{"formula": "gas-phase dissociative electron attachment e⁻ + RhMe(CO)3 → Rh(CO)3 + CH3⁻", "xc": "B2GP-PLYP-D3(BJ)//ωB97X-D3(BJ)", "remark": "not checked against measurements", "thermochemical threshold energy at 0 K [eV]": 2.45}
{"formula": "gas-phase dissociative electron attachment e⁻ + SiF2(SMe) → SiF2 + SMe⁻", "xc": "B2GP-PLYP-D3(BJ)//ωB97X-D3(BJ)", "remark": "not checked against measurements", "thermochemical threshold energy at 0 K [eV]": -0.07}